Relaxed structures from a DFT study of the reaction Hf-O + HCl → Hf-Cl + H-O of one molecule with one Hf-O bond in amorphous HfAl2O5

They can include metastable forms, forms that only their symmetry keeps from distorting, and reference structures, such as a clean host or a free molecule. Many lattices were held, and may come from another functional. Learned potentials proposed many of the starting structures, and made any amorphous part.

A cell of the film after the reaction (28 Al, 1 Cl, 1 H, 14 Hf and 70 O atoms), relaxed in r2SCAN+rVV10:
114
Lattice="10.7325 -0.2375 -0.228 -0.2311 10.6139 0.0199 -0.227 0.023 10.953" pbc="T T T"
O 9.267 3.931 -0.159
O 9.611 -0.012 -0.045
Hf 3.805 6.484 0.077
Al 9.064 7.236 0.059
Hf 8.852 1.985 0.353
Al 5.557 3.302 0.408
O 4.568 4.732 0.432
O 5.589 9.723 0.504
Hf 0.399 5.314 0.729
O 1.979 6.436 0.786
Al 6.212 8.114 0.763
O -0.167 8.671 0.751
O 0.208 2.483 1.147
Al 4.647 0.186 1.221
O 7.187 3.222 1.215
O 7.904 8.144 1.245
O 4.823 1.953 1.312
Al 8.079 4.834 1.441
O 9.49 6.02 1.399
O 2.818 9.98 1.423
O 4.937 7.254 1.606
Hf 9.499 9.699 1.766
O 8.549 0.953 2.103
Al 1.055 1.824 2.521
O 6.96 5.842 2.512
O 0.727 0.095 2.578
O 1.039 4.619 2.597
O 8.974 3.754 2.732
O 2.732 1.733 2.97
Al 7.865 2.353 3.049
O 4.895 0.156 3.085
Al 4.528 2.139 3.153
Al 5.302 6.508 3.249
Al 7.909 7.25 3.175
O 4.158 3.944 3.433
O 9.238 8.447 3.354
Al 2.612 4.826 3.491
Al 10.528 3.84 3.597
O 3.417 6.389 3.572
O 6.303 8.103 3.634
Hf 2.394 10.254 3.57
O 6.264 2.599 3.718
O 0.092 2.329 3.886
O 1.309 8.626 4.059
Al 5.305 9.459 4.166
O 3.702 8.885 4.526
O 8.722 6.366 4.562
O 8.323 1.57 4.669
Al 2.598 7.456 4.75
Al 10.006 1.273 4.934
O 1.78 4.046 4.885
Al 5.347 3.968 4.882
O 1.038 6.411 4.903
Hf 10.427 7.704 4.887
O 5.566 5.777 4.961
O 4.528 2.064 5.129
O 10.098 10.133 5.162
O 2.085 0.654 5.302
O 9.976 4.111 5.279
H 9.225 9.835 5.536
O 5.863 10.182 5.699
Hf 6.598 1.627 5.863
O 6.921 3.725 5.907
Hf 2.757 2.659 5.985
Hf 8.393 5.135 6.168
Al 0.729 5.164 6.153
Cl 8.221 8.506 6.339
O 3.193 6.94 6.43
O 4.224 4.155 6.455
Al 4.786 6.058 6.638
O 10.291 6.208 6.722
O -0.145 1.885 6.77
O 0.922 8.621 6.781
Hf 1.037 0.086 7.09
Al 5.603 9.175 7.157
O 5.831 7.454 7.252
O 8.026 1.183 7.398
O 1.548 4.248 7.365
O 5.451 1.962 7.548
O 2.301 1.611 7.596
Al 9.404 2.268 7.689
O 8.954 3.925 7.893
O 4.043 9.193 7.946
O 8.028 6.161 7.986
Hf 2.458 7.996 8.149
O 9.985 9.79 8.115
Al 4.957 3.609 8.239
O 5.444 5.301 8.218
Hf 9.843 7.603 8.209
O 6.233 10.015 8.628
O 1.885 10.143 8.789
Al 2.224 4.474 8.93
Al 6.468 6.631 8.867
Al 5.972 1.323 9.119
O 3.402 3.17 9.087
O 2.859 6.121 9.077
Hf 8.313 10.339 9.104
Al 2.953 1.295 9.187
O 9.891 1.771 9.296
Al 8.595 4.963 9.347
O 0.826 8.016 9.39
O 8.345 8.305 9.523
O 5.865 3.053 9.709
Al 4.692 9.392 9.699
O 4.451 0.593 9.812
O 9.886 6.161 9.822
O 5.487 7.659 10.022
O 7.37 1.114 10.113
O 1.064 4.085 10.218
O 3.127 8.528 10.255
O 7.397 5.896 10.435
O 1.762 1.15 10.522
Al 0.585 2.405 10.467
Hf 1.345 9.521 10.759

A cell of the film after the reaction (28 Al, 1 Cl, 1 H, 14 Hf and 70 O atoms), relaxed in r2SCAN+rVV10:
114
Lattice="10.7325 -0.2375 -0.228 -0.2311 10.6139 0.0199 -0.227 0.023 10.953" pbc="T T T"
O 4.494 4.634 -0.017
Al 9.097 7.045 -0.037
Al 5.667 3.369 0.132
O 9.459 -0.09 0.346
Hf 8.874 2.052 0.344
O 5.815 9.731 0.442
H 2.835 1.083 0.519
O -0.039 8.434 0.533
Hf 0.486 5.105 0.589
O 2.056 6.275 0.589
Al 6.351 8.058 0.65
O 0.336 2.437 0.89
O 7.231 3.526 0.949
O 8.047 8.068 1.11
O 5.043 2.018 1.183
O 9.599 5.883 1.314
Al 6.086 0.567 1.423
O 5.088 7.089 1.414
Al 8.093 4.939 1.56
Cl 2.846 9.505 1.61
Hf 9.848 9.219 1.756
O 7.75 1.132 1.881
Al 1.074 1.898 2.377
O 0.666 0.199 2.482
O 1.078 4.51 2.548
O 9.007 3.644 2.621
O 7.077 5.953 2.619
O 2.726 1.622 2.934
Al 4.493 2.192 3.024
O 5.396 0.382 3.077
Al 7.81 2.4 3.082
Al 5.231 6.549 3.137
O 4.134 4.058 3.208
Al 10.56 3.776 3.531
Al 2.606 4.926 3.469
O 3.395 6.531 3.477
Al 7.724 7.368 3.521
O 9.046 8.556 3.482
O 6.262 2.865 3.637
O 6.095 8.171 3.61
O 0.086 2.273 3.82
O 1.108 8.6 3.778
Al 5.175 9.592 4.144
Hf 1.867 10.451 4.096
O 8.287 1.479 4.541
O 3.494 9.219 4.505
Al 5.315 4.051 4.713
Al 2.541 7.614 4.651
Al 9.961 1.064 4.807
O 5.62 5.824 4.782
O 1.89 4.052 4.884
O 1.093 6.503 4.861
O 8.578 6.637 4.894
O 4.468 2.241 4.962
Hf 10.393 7.901 5.014
O 10.012 4.21 5.141
O -0.051 10.431 5.078
Hf 6.452 1.672 5.664
O 5.942 10.193 5.652
O 2.244 0.975 5.893
O 6.933 3.763 5.867
Al 0.767 5.253 6.048
Hf 8.444 5.085 6.165
O 3.455 7.043 6.214
Hf 2.824 2.885 6.282
O 4.338 4.328 6.32
O 1.424 8.778 6.416
O 10.21 1.378 6.507
Al 5.01 6.175 6.472
O 10.427 6.252 6.677
O 9.593 8.876 6.685
O 6.216 7.507 7.035
Al 5.883 9.196 7.103
Hf 0.792 0.005 7.207
O 5.279 1.969 7.291
O 1.548 4.328 7.282
O 7.663 1.414 7.463
Al 9.216 2.173 7.698
O 9.063 3.884 7.822
O 8.195 6.153 7.921
Hf 2.708 8.032 7.871
O 4.333 9.138 7.863
Al 5.128 3.706 7.98
O 5.625 5.408 8.053
Hf 9.879 7.536 8.17
O 1.405 1.746 8.408
O 3.445 3.11 8.489
O 2.133 10.14 8.533
O 6.49 9.979 8.59
Al 6.209 1.359 8.77
Al 2.323 4.496 8.823
Al 6.651 6.719 8.773
O 3.029 6.111 8.852
Al 3.046 1.19 8.997
O 1.027 7.836 9.057
O -0.35 9.996 9.134
O 9.729 1.588 9.311
Al 8.687 4.911 9.269
O 5.987 3.086 9.414
Hf 8.414 10.244 9.436
O 4.645 0.645 9.495
O 8.339 8.189 9.458
Al 4.827 9.467 9.639
O 10.009 6.06 9.774
O 5.6 7.686 9.908
Al 0.693 2.244 10.052
O 1.22 3.959 10.078
O 3.237 8.525 10.069
O 7.349 1.137 10.155
O 7.49 5.876 10.316
Hf 1.332 9.304 10.377
O 2.087 1.053 10.643
O 9.215 3.845 10.574
Hf 3.639 6.502 10.822

A cell of the film after the reaction (28 Al, 1 Cl, 1 H, 14 Hf and 70 O atoms), relaxed in r2SCAN+rVV10:
114
Lattice="10.7023 0.4296 -0.0878 0.433 10.5513 0.0569 -0.091 0.0595 11.0292" pbc="T T T"
O 6.997 6.767 0.112
O 2.054 4.645 0.347
Al 9.458 4.6 0.389
Al 3.631 5.829 0.473
O 0.161 1.034 0.63
O 5.568 2.157 0.687
O 4.388 7.58 0.746
O 7.814 4.077 0.779
O 10.034 6.225 0.786
Al 4.019 1.262 1.189
Al 6.048 7.729 1.241
O 9.717 9.686 1.208
O 2.554 2.173 1.328
O 6.822 9.353 1.312
O 0.152 3.439 1.518
O 1.138 7.166 1.713
O 2.876 9.685 1.71
Al 7.133 2.969 2.077
Al 10.468 2.273 2.238
O 3.642 5.264 2.162
Hf 0.964 9.162 2.229
Al 8.345 9.205 2.225
O 8.713 2.175 2.528
Hf 2.13 3.845 2.5
O 8.499 7.461 2.519
O 4.442 0.428 2.613
Hf 10.424 6.705 2.831
O 6.025 6.895 2.781
O 6.575 4.471 2.916
Al 7.584 6.004 3.117
O 0.143 0.29 3.293
Al 4.87 4.705 3.251
O 6.426 1.937 3.42
Al 3.67 9.772 3.386
O 9.185 5.171 3.511
O 0.938 2.593 3.644
O 3.985 3.171 3.581
O 10.526 8.612 3.721
O 8.295 10.081 3.72
O 1.344 5.264 3.786
O 2.278 8.656 3.868
Al 4.735 1.551 3.956
Al 8.021 1.394 4.066
O 4.992 8.856 4.192
O 2.829 0.63 4.426
Al 1.173 1.103 4.487
Al 5.611 7.188 4.495
O 4.717 5.656 4.735
O 7.447 6.406 4.867
Al 9.413 9.492 5.044
Al 1.317 7.857 5.101
O 8.392 2.874 5.167
O 8.876 0.605 5.508
O 5.212 0.739 5.484
Hf 8.804 4.73 5.502
O 10.763 6.934 5.477
Al 1.355 5.198 5.589
Al 5.485 9.506 5.779
O 2.631 3.949 6.111
O 0.647 1.338 6.2
O 2.323 6.656 6.222
O 5.82 7.746 6.193
O 0.382 8.984 6.187
O 0.149 4.034 6.347
O 8.593 8.484 6.335
Hf 4.556 4.661 6.504
Cl 3.292 9.196 6.549
H 3.275 1.156 6.593
O 6.764 4.913 6.688
Al 7.384 6.905 6.658
Al 8.919 1.77 6.809
Al 1.516 2.814 6.916
O 5.224 2.902 7.046
Al 5.705 1.134 7.223
O 9.016 6.138 7.176
O 2.83 1.409 7.431
Hf 10.245 7.86 7.358
O 5.991 9.908 7.422
O 7.322 1.649 7.501
O 8.83 3.486 7.515
Al 6.961 3.426 7.723
Hf 1.366 10.353 7.711
O 4.074 5.572 8.139
Hf 2.827 7.075 8.215
O 9.893 0.811 8.323
Hf 10.067 4.76 8.427
O 6.909 7.155 8.363
O 1.215 8.427 8.417
Al 5.872 8.56 8.497
O 1.09 3.07 8.591
O 0.653 5.977 8.702
O 5.234 1.199 9.033
O 4.208 8.395 9.069
Al 3.468 1.077 9.2
O 6.444 3.773 9.371
O 9.556 8.182 9.492
O 2.399 10.67 9.467
O 8.533 5.589 9.782
Al 7.95 7.415 9.79
O 6.986 9.115 9.78
O 3.332 2.669 9.947
O 10.082 3.711 10.135
Al 4.981 3.261 10.253
O 2.515 6.934 10.313
Hf 10.142 10.877 10.503
O 7.934 1.068 10.636
Al 6.816 5.105 10.555
Hf 1.332 2.894 10.713
Hf 0.476 6.964 10.712
Hf 6.631 10.79 10.721
Hf 3.093 9.031 10.848
O 4.955 4.926 10.925
O 4.441 10.675 10.927
O 0.997 8.989 10.991

A cell of the film after the reaction (28 Al, 1 Cl, 1 H, 14 Hf and 70 O atoms), relaxed in r2SCAN+rVV10:
114
Lattice="10.7023 0.4296 -0.0878 0.433 10.5513 0.0569 -0.091 0.0595 11.0292" pbc="T T T"
O 6.908 6.806 0.021
O 4.707 10.468 0.185
O 1.921 4.809 0.345
Al 3.685 5.777 0.442
O 7.779 4.116 0.738
Al 9.485 4.434 0.651
O 5.606 2.193 0.787
O 10.025 6.071 0.776
O 4.365 7.461 0.806
O 10.695 0.78 0.97
O 2.664 2.341 1.144
Al 4.036 1.266 1.224
O 9.756 9.135 1.151
Al 6.021 7.661 1.28
O 6.805 9.269 1.319
O 0.2 3.169 1.47
O 2.858 9.708 1.708
O 1.203 7.067 1.755
Al 7.098 2.987 2.01
O 3.633 5.028 2.128
Hf 0.949 9.118 2.218
Al 8.336 9.087 2.165
Al 10.511 1.984 2.25
O 8.766 2.265 2.434
Hf 1.995 3.784 2.462
O 8.336 7.364 2.456
Hf 10.339 6.731 2.739
O 4.061 0.768 2.873
O 5.853 6.833 2.856
O 6.587 4.484 2.962
Al 7.474 6.044 3.207
O 6.541 1.86 3.304
Al 4.905 4.962 3.319
Al 3.542 9.808 3.38
O 8.502 10.108 3.517
O 0.018 0.112 3.569
O 1.161 2.3 3.58
O 9.09 5.293 3.637
O 1.115 5.139 3.757
O 10.482 8.39 3.789
O 2.276 8.549 3.773
Al 8.14 1.355 3.914
Al 4.982 1.705 4.023
O 4.36 3.38 4.141
O 4.815 8.935 4.205
Al 5.545 7.405 4.638
Al 1.053 0.964 4.721
O 4.581 5.904 4.831
O 2.591 0.159 4.937
O 7.246 6.601 4.937
Al 9.664 9.577 4.89
O 8.523 2.873 5.009
O 8.816 0.596 5.407
O 5.258 0.657 5.387
Al 1.909 8.164 5.401
Hf 8.564 4.745 5.533
Al 1.283 5.043 5.51
Al 4.586 9.756 5.851
O 2.469 3.831 5.995
O 0.574 9.113 6.089
Hf 4.506 4.335 6.2
O 10.665 4.584 6.182
O 1.619 6.611 6.208
O 8.834 8.672 6.207
O 0.283 1.429 6.346
O 5.869 8.297 6.286
O 6.67 4.513 6.407
Al 8.993 1.907 6.498
Al 7.594 7.445 6.484
O 3.18 8.717 6.595
O 9.041 6.334 6.924
Al 5.778 1.078 7.016
Al 1.417 2.803 7.004
O 5.108 2.701 7.185
O 7.399 1.572 7.346
O 2.476 1.417 7.439
O 8.806 3.49 7.51
O 5.135 10.31 7.63
Al 6.93 3.297 7.704
O 3.973 5.438 7.7
Hf 10.28 8.331 7.672
Hf 1.617 10.249 7.665
Hf 3.002 7.071 8.132
O 7.048 7.371 8.146
Al 5.823 8.679 8.194
Hf 9.896 5.052 8.299
O 10.236 10.307 8.274
O 1.44 8.349 8.406
O 1.097 3.625 8.54
Al 3.662 1.055 8.73
O 0.388 6.165 8.823
O 4.42 8.091 9.051
O 5.383 1.386 9.287
O 6.533 3.759 9.331
O 2.991 10.279 9.259
Cl 0.311 1.177 9.48
O 8.379 5.729 9.564
O 6.922 9.251 9.565
O 3.361 2.621 9.741
Al 7.847 7.516 9.719
O 9.501 8.302 9.711
H 9.418 3.029 9.888
O 9.915 3.835 10.116
Al 5.079 3.096 10.159
O 2.61 6.824 10.201
Hf 1.562 3.13 10.471
Al 6.817 5.138 10.458
Hf 10.054 10.367 10.475
O 8.045 0.922 10.735
O 4.941 4.836 10.813
Hf 0.598 6.848 10.8
Hf 3.229 8.994 10.827
Hf 6.653 10.766 10.767
O 1.153 8.843 10.956

A cell of the film after the reaction (28 Al, 1 Cl, 1 H, 14 Hf and 70 O atoms), relaxed in r2SCAN+rVV10:
114
Lattice="10.7325 -0.2375 -0.228 -0.2311 10.6139 0.0199 -0.227 0.023 10.953" pbc="T T T"
O 9.04 3.891 -0.069
O 9.433 -0.06 0.008
Hf 3.715 6.605 -0.044
Al 9.068 7.212 0.034
Al 5.08 3.425 0.347
O 10.527 8.375 0.331
Hf 9.069 1.92 0.418
O 5.489 9.625 0.437
Hf 0.444 5.337 0.747
Al 6.249 8.057 0.687
O 1.934 6.562 0.752
Al 4.64 0.282 1.032
O 0.414 2.614 1.142
O 7.939 8.232 1.092
O 2.876 9.961 1.155
O 4.479 2.058 1.307
O 6.502 3.926 1.309
Al 8.004 5.003 1.369
O 9.539 6.008 1.409
O 5.033 7.017 1.471
Cl 7.091 0.862 1.659
Hf 9.559 9.57 1.726
O 0.88 0.001 2.093
H 6.354 3.637 2.245
O 9.523 1.023 2.346
Al 0.787 1.688 2.626
O 8.873 3.615 2.575
O 7.106 6.032 2.639
O 1.024 4.768 2.688
O 4.782 0.198 2.986
Hf 2.384 10.084 3.107
O 2.539 1.541 3.234
Al 4.325 2.101 3.226
Al 8.058 2.122 3.196
Al 5.297 6.552 3.233
O 4.151 3.964 3.346
O 9.084 8.611 3.445
Al 10.426 3.901 3.499
Al 2.631 4.927 3.549
Al 7.797 7.394 3.534
O 3.451 6.493 3.579
O 6.152 8.201 3.641
O 6.385 2.675 3.679
O 1.274 8.547 3.715
O 0.245 2.512 4.087
Al 5.193 9.586 4.168
O 3.589 9.042 4.512
O 8.455 1.436 4.761
Al 5.446 3.957 4.809
Al 2.568 7.573 4.794
O 5.673 5.772 4.875
O 8.647 6.681 4.918
Al 10.183 1.178 4.963
O 1.995 4.218 5.033
O 1.057 6.558 4.996
O 4.568 2.198 5.141
Hf -0.258 8.218 5.127
O 0.101 10.525 5.103
O 10.011 4.265 5.176
O 5.918 10.248 5.661
Hf 6.715 1.665 5.91
O 7.042 3.73 5.882
Al 0.793 5.246 6.15
Hf 8.497 5.15 6.226
Hf 2.899 3.022 6.341
O 3.442 6.966 6.345
O 1.441 8.705 6.427
O 4.474 4.298 6.486
Al 5.023 6.149 6.577
O 9.611 8.793 6.595
O -0.131 1.775 6.876
O 10.401 6.126 6.861
O 2.445 1.215 7.058
O 6.151 7.565 7.119
Al 5.73 9.246 7.124
Hf 0.564 10.45 7.176
O 8.153 1.077 7.394
O 1.579 4.324 7.439
O 5.664 2.068 7.585
Al 9.456 2.227 7.79
O 4.183 9.179 7.884
O 8.94 3.864 7.95
O 8.137 6.14 8.012
Hf 2.587 7.988 7.979
Al 5.135 3.729 8.202
O 5.651 5.423 8.218
Hf 9.819 7.54 8.191
O 3.388 3.054 8.538
O 1.999 10.055 8.619
O 6.267 10.088 8.641
O 10.263 9.828 8.743
Al 2.986 1.116 8.808
Al 6.658 6.826 8.844
O 2.966 6.172 8.931
Al 2.385 4.517 9.035
Hf 8.311 10.356 9.116
Al 5.992 1.396 9.188
O 0.899 7.925 9.178
O 9.974 1.824 9.423
Al 8.6 4.922 9.393
O 8.176 8.241 9.363
Al 4.705 9.372 9.643
O 4.457 0.606 9.761
O 5.658 3.087 9.801
O 9.903 6.09 9.878
O 5.488 7.668 9.94
O 7.526 1.366 9.952
O 3.108 8.525 10.122
O 1.85 1.182 10.202
O 1.08 4.149 10.169
Al 0.753 2.459 10.454
O 7.428 5.964 10.498
Hf 1.224 9.53 10.491
O 3.664 4.624 10.834
